DFT results

According to derived from AMSET without the carriers' screening of phonons (r2SCAN's bands fitted to HSE06's, with spin-orbit coupling), and from the phonons' Boltzmann equation (r2SCAN), Mg3Sb2 [I-42d] (temperature: 300) has a peak p-type ZT at 900 K with the lattice thermal conductivity scaled from 300 K of 0.66. According to derived from AMSET without the carriers' screening of phonons (r2SCAN's bands fitted to HSE06's, with spin-orbit coupling), and from the phonons' Boltzmann equation (r2SCAN), cubic Mg3N2 has a peak p-type ZT at 900 K with the lattice thermal conductivity scaled from 300 K of 0.1.